First-principles data

ZrAu (P4/nmm), no spin / r²SCAN / formation enthalpy -0.6 eV atom⁻¹
BaCuFeF6 (P21/c) / r2SCAN+U / maximum atomic magnetic moment μ_max 3.80 μB / E(lowest non-FM order) − E(FM) -6 meV per magnetic atom
Ru3H (P-3m1, no. 164) / r²SCAN / formation enthalpy 0.1 eV atom⁻¹
β-Si3N4 / r²SCAN / net magnetization 0.0 μB/atom
Y3CuO5 (P1) / r²SCAN / cell volume per atom 15 Å^3/atom
Zn2Sc2O5 (Cc, no. 9) / r²SCAN / net magnetization 0.0 μB/atom
SiN2O7 (P-1, no. 2) / r2SCAN+rVV10 (remark: the magnetic order is undecided) / maximum atomic magnetic moment μ_max 0.56 μB / magnetization 0.00 T / E(lowest non-FM order) − E(FM) -9 meV per magnetic atom
LaYO3 (Ibca) / HSE / computed energy band gap 4.8 eV
Sr7Ru2O12 (R32, no. 155), double counting: following, bands: pbesol, kelvin: 600 / PBEsol+DMFT at 600 K / magnetic-ion contribution to the states at the poorer edge of the DMFT gap (0 if there is no gap or a wide band sets it) 49 %
Fe2PdS4 (Cmm2, no. 35) / r2SCAN+rVV10 / formation enthalpy -0.5 eV atom⁻¹
Mg12Cd2Zn4Ni3O21 (Cm, no. 8) / r2SCAN+U / cell volume per atom 10 Å^3/atom
Cu2FeAlO4 (R-3m, no. 166) / r2SCANh / computed energy band gap 1.3 eV
Ba2O(O2) (P63/mmc) / r²SCAN / ρ_calc 5.37 g/cm³ / formation energy with respect to competing phases 192 meV/atom / atomisation energy per atom 4.68 eV atom⁻¹
PdHf2O6 (Pca2_1, no. 29) / r²SCAN / formation enthalpy -2.6 eV atom⁻¹
VF4 (I4/mmm) / r2SCAN+U+rVV10 / formation enthalpy -3.0 eV atom⁻¹; vs expt.: VF4 (P21/c): formation enthalpy -335.4 kcal/mol (298 K)
Fe2(P2O7)Cl2 (P-3, no. 147) / r2SCAN+U / formation enthalpy -2.0 eV atom⁻¹